Computed values

MgN6 (Fddd) by HLE16 => relative permittivity ε_r (electronic contribution, averaged over directions) 2.090, mean long-wavelength refractive index 1.446
Mg2CdZn2O5 (I-4m2), Y substituting for Mg, 1 in 10 by PBEsol => substitutional energy -1.48 eV
LiRaAgAs2 (I-4m2), Sb substituting for As, 1 in 10 by r2SCAN => a-axis lattice constant 4.709 Å, length of lattice vector c 10.91 Å, average distance from the impurity site to the 5 nearest atoms 2.824 Å, relative change in mean atomic volume 1.946 %
(11-20)-oriented LiBa2AgP2 surface (P-6m2, no. 187), 4.4 Å thin film by r²SCAN+D3(BJ)-ATM+SOC (remark: doubtful: it includes the strain energy of another functional's geometry) => E_surf 0.74 J m⁻²
SrCu2Al3 (Cmcm, no. 63), neutral Cu monovacancy (V_Cu), supercell of 24 atoms by r²SCAN+D3(BJ)-ATM+SOC => electronic DOS in a window of about ±0.4 eV centered on the Fermi energy 0.277 states/eV per atom
V7Rh (I4/mmm, no. 139), Mo substituting for vanadium (Mo_V) (next to 1 Rh and 13 V), 1 of 28 replaced by r2SCAN => a-axis lattice constant 4.216 Å, length of lattice vector c 11.93 Å, average distance from the impurity site to the 14 nearest atoms 2.758 Å, relative change in mean atomic volume 0.621 %
Sc2PAs (R-3m), (11-20) surface, 3.8 Å film by HISS => calculated direct gap E_g,dir 2.104 eV
(100)-oriented ZrFeNiSi2 surface (I-4m2, no. 119), 5.6 Å thin film by PBEsol => E_surf 2.70 J m⁻²
(010)-oriented La5Ag4 surface (C2/m, no. 12), 8.0 Å thin film by r2SCAN => E_surf 0.81 J m⁻²
In4Sn3O12 (P1), Hg substituting for In (site 3 of 4), 1 in 8 by TM => total spin moment per cell 1 μB, maximum site-projected spin moment 0.213 μB
(100)-oriented TaWMo2 surface (Immm, no. 71), 11.1 Å thin film by HSE12s (remark: doubtful: it includes the strain energy of another functional's geometry) => E_surf 3.97 J m⁻²
K2Rh2SeS3 (Cm, no. 8) by LAK (remark: doubtful: it includes the strain energy of another functional's geometry) => E_f -0.94 eV/atom